First-principles data

r2SCAN on r2SCAN+rVV10 geometries gives a surface Ga atom (bonded to 3 N, and to I of the adsorbate; 0.1 Å below the adsorbate-free surface's top heavy atom) beside reacted SiH2I2 (split into H2ISi (on Ga and N) and I (on Ga)) on bare GaN(10-10) (coverage 1.01 per nm²) (remark: other products may be lower) a Bader charge of Ga (ground state) of 1.50 e and a Bader charge of Ga (with the core hole, counting its charge) of 1.76 e.